Computed values

Crystal & Space group & System & Theory & Remark & Result \\
\hline
amorphous SiO2 with 4.1 OH per nm² & - & trichloro(propyl)silane adsorbed, 1.45 nm² cell, gas at 10 Pa & transition-state theory on rev-vdW-DF2//r2SCAN+rVV10 & not checked against measurements; one patch of a glass that a learned potential made; the slab has a lower form & log10(equilibrium coverage) of the molecularly adsorbed species at 250 °C, as a fraction of sites and with reactions neglected -7.0 \\
amorphous InGaZnO4 with a low mass density of 5.53 g cm⁻³ & - & Ga atom (bonded to 4 O; 3.05 Å from the defect) at an O vacancy (charge +2; the missing O was bonded to 3 Ga and 1 Zn; nearest metals Ga at 2.1 Å, Zn at 2.3 Å, Ga at 2.4 Å, Ga at 2.4 Å and Ga at 3.1 Å) & r²SCAN & not checked against measurements; a learned potential made the glass; without the cell's charged background, about 0.2 eV higher per unit of positive charge; with the core hole its sign may differ & initial-state contribution to the Ga 1s binding energy shift from the average over Ga atoms in the defect-free film 0.39 eV; Ga 1s binding energy shift in the initial-state approximation, relative to the same atom without the defect 0.26 eV \\
Ru (ruthenium) & No. 194 & suspended 0.61 nm diameter [10-10]-oriented nanowire, 10 atoms/cell, 300 K, I ∥ wire axis & RPBE on rescaled r2SCAN geometries & not checked against measurements; functionals differ widely on its moments & ballistic conductance Gb with EF shifted by -0.2 eV 3.19 G₀; ballistic conductance Gb with EF shifted by -0.1 eV 3.19 G₀; ballistic conductance Gb with EF shifted by +0.1 eV 4.28 G₀; ballistic conductance Gb with EF shifted by +0.2 eV 3.92 G₀ \\
wurtzite aluminum nitride & No. 186 & N_i–N_i center, charge -2, atom: N with 1 N at 1.52 Å and 4 Al at 1.77 to 2.11 Å, part of the defect & r²SCAN & - & QTAIM atomic charge of N in the ground state -1.59 e; N Bader charge variation ΔQ with respect to the perfect lattice 0.81 e \\
amorphous In-Ga-Zn oxide (In:Ga:Zn = 3:1:2) & - & O atom (bonded to 1 In and 2 Ga; 2.85 Å from the defect) at an O vacancy holding two H (charge 0; as two H on metals; the missing O was bonded to 1 In, 1 Ga and 2 Zn; nearest metals Zn at 1.9 Å, Ga at 1.9 Å, Zn at 2.2 Å, In at 2.8 Å and Ga at 3.4 Å) & HSE06 on r2SCAN geometries & such values missed their lab check; a learned potential made the glass & ¹⁷O quadrupolar coupling constant C_Q 6.40 MHz \\
gaseous B(SiH3)Cl2 & - & name: dichloro(silyl)borane & CCSD(T)//ωB97X-D3(BJ) & not checked against measurements & ionization energy without geometry relaxation 10.68 eV; IE_ad 9.76 eV; electron affinity at the fixed neutral geometry 0.36 eV; adiabatic electron affinity (EA_a) 0.77 eV; vertical electron detachment energy of the anion 1.24 eV \\
free pair of neutral sulfur and molybdenum atoms & - & pair energy minus the sum of the isolated-atom energies, lowest state found & scalar-relativistic LDA & not checked against measurements & interatomic potential at 0.5 Å 1237.9 eV; interatomic potential at 0.6 Å 710.7 eV; interatomic potential at 0.7 Å 435.9 eV; interatomic potential at 0.8 Å 274.7 eV; interatomic potential at 0.9 Å 172.0 eV; interatomic potential at 1 Å 105.8 eV \\
Co(CO)3(NO) adsorbed on the Ir(111)(2×2)-O surface with O in fcc hollows at 1/4 ML & - & intact molecule, surface coverage 0.98 nm^-2 & r2SCAN+rVV10 & partly dissociated, with a bond stretched by over 18%; at best metastable, as a reacted form is lower in r2SCAN+rVV10 & largest change in C-O bond length on adsorption 0.102 Å \\